InGaZnO₄ (amorphous), In atom (with a share of the trapped electrons; neighbours O at 2.21, 2.25, 2.26 and 2.28 Å; nearest metal In at 2.83 Å; 1.59 Å from the defect) at an O vacancy with one H 3.5 Å away (charge -1; as H on metal; the missing O was bonded to 3 In and 1 Ga; the metals nearest to the vacant site are In at 1.6 Å, In at 1.8 Å, In at 2.2 Å, Zn at 3.5 Å and Ga at 3.6 Å) by LAK ΔSCF on r²SCAN geometries (remark: not checked against measurements; a learned potential made the glass; metals trap two of the electrons, and in HSE06 such forms are almost never as stable as charge +1; without the cell's charged background, about 0.2 eV higher per unit of positive charge) => EB(In 3d) − ⟨EB(In 3d, defect-free film)⟩ -0.03 eV
amorphous In-Ga mixed oxide with a molar In-to-Ga ratio of 2:1, In atom (neighbours O at 2.11, 2.16, 2.32, 2.33 and 2.38 Å; H at 1.85 Å; nearest metal In at 3.28 Å; 1.85 Å from the defect) at interstitial H (charge -1; as H on metal; nearest metals In at 1.8 Å, In at 2.0 Å, In at 2.1 Å, Ga at 3.2 Å and In at 3.5 Å) by r²SCAN ΔSCF (remark: not checked against measurements; a learned potential made the glass; usually not the lowest form at this charge; without the cell's charged background, about 0.2 eV higher per unit of positive charge) => EB(In 3d) − ⟨EB(In 3d, defect-free film)⟩ 0.10 eV
amorphous In-Ga mixed oxide with a molar In-to-Ga ratio of 1:5, In atom (neighbours O at 2.14, 2.16, 2.18, 2.18, 2.21 and 2.37 Å; nearest metal Ga at 2.97 Å; 3.99 Å from the defect) at an O vacancy (charge +2; the missing O was bonded to 3 Ga; nearest metals Ga at 1.4 Å, Ga at 2.2 Å, Ga at 2.4 Å, Ga at 3.4 Å and Ga at 3.5 Å) by LAK ΔSCF on r²SCAN geometries (remark: not checked against measurements; a learned potential made the glass; the structure isn't a minimum in HSE06; includes a lasting rearrangement of the glass; without the cell's charged background, about 0.2 eV higher per unit of positive charge) => EB(In 3d) − ⟨EB(In 3d, defect-free film)⟩ 0.13 eV
amorphous InGaZnO₄ capped with amorphous SiO₂ (model no. 2), In atom (bonded to 5 O at 2.06 to 2.27 Å and 1 F at 2.37 Å; bonded to the added F; 2.6 Å into the amorphous InGaZnO4 from the interface) at an O vacancy with added F (charge +1; 1.9 Å into the amorphous InGaZnO4 from the interface) in a stack by HSE06 ΔSCF (remark: atoms' shifts narrowly missed their lab check; one small model of the interface) => In 3d binding energy shift with respect to the same atom without the defect 0.31 eV
amorphous In-Zn oxide (In:Zn = 2:1), In atom (with a share of the trapped electrons; neighbours O at 2.08, 2.22, 2.36 and 2.56 Å; nearest metal Zn at 3.11 Å; 2.16 Å from the defect) at interstitial H (charge -1; as a hydroxyl; nearest metals In at 2.2 Å, In at 2.5 Å, Zn at 2.5 Å, In at 2.9 Å and Zn at 3.2 Å) by r²SCAN ΔSCF (remark: not checked against measurements; a learned potential made the glass; it may ionize in a larger cell; metals trap two of the electrons, and in HSE06 such forms are almost never as stable as charge +1; without the cell's charged background, about 0.2 eV higher per unit of positive charge) => EB(In 3d) − ⟨EB(In 3d, defect-free film)⟩ -0.68 eV
amorphous oxide with a metal composition of In:Ga:Zn = 10:1:1, In atom (with a share of the trapped electrons; neighbours O at 2.11, 2.12 and 2.14 Å; H at 2.25 Å; nearest metal In at 2.87 Å; 1.47 Å from the defect) at an O vacancy with one H 2.3 Å away (charge -1; as H on metal; the missing O was bonded to 3 In; the metals nearest to the vacant site are In at 1.5 Å, In at 1.9 Å, In at 2.3 Å, In at 3.1 Å and In at 3.5 Å) by r²SCAN ΔSCF (remark: not checked against measurements; a learned potential made the glass; it may ionize in a larger cell; metals trap two of the electrons, and in HSE06 such forms are almost never as stable as charge +1; without the cell's charged background, about 0.2 eV higher per unit of positive charge) => EB(In 3d) − ⟨EB(In 3d, defect-free film)⟩ -0.22 eV
amorphous oxide with a metal composition of In:Ga:Zn = 2:1:2, metal with a share of the trapped electrons at interstitial H (charge -1; with two electrons trapped on metals) by r²SCAN ΔSCF (remark: not checked against measurements; a learned potential made the glass; without the cell's charged background, about 0.2 eV higher per unit of positive charge; most sites may ionize in a larger cell; some sites aren't minima in HSE06; most sites include a lasting rearrangement of the glass; most sites are probably less stable than at charge +1) => In 3d ⟨ΔEb⟩ over 34 In sites (zero at the mean In binding energy of the film without defects) -0.48 eV, minimum In 3d core-level binding-energy shift over 34 In sites (relative to the In mean in the defect-free film) -0.95 eV, highest indium 3d binding-energy shift among the 34 sites occupied by indium, with that element's mean in the defect-free film taken as zero 0.05 eV, In 3d core-level shift (CLS) averaged over the 8 sites with 3 O as bonded neighbours and referenced to the mean In binding energy in the defect-free film -0.45 eV, In 3d core-level shift (CLS) averaged over the 16 sites with 4 O as bonded neighbours and referenced to the mean In binding energy in the defect-free film -0.58 eV, In 3d core-level shift (CLS) averaged over the 9 sites with 5 O as bonded neighbours and referenced to the mean In binding energy in the defect-free film -0.32 eV
amorphous In-Zn oxide (In:Zn = 1:3), In atom (with a share of the trapped electrons; neighbours O at 2.19, 2.23, 2.28, 2.35 and 2.39 Å; nearest metal Zn at 2.67 Å; 1.93 Å from the defect) at an O vacancy holding one H (charge -1; as H on metal; the missing O was bonded to 2 In and 2 Zn; nearest metals Zn at 1.9 Å, In at 1.9 Å, Zn at 2.1 Å, In at 2.4 Å and Zn at 2.7 Å) by HSE06 ΔSCF on r²SCAN geometries (remark: not checked against measurements; a learned potential made the glass; it may ionize in a larger cell; metals trap two of the electrons, and in HSE06 such forms are almost never as stable as charge +1; without the cell's charged background, about 0.2 eV higher per unit of positive charge) => EB(In 3d) − ⟨EB(In 3d, defect-free film)⟩ -0.50 eV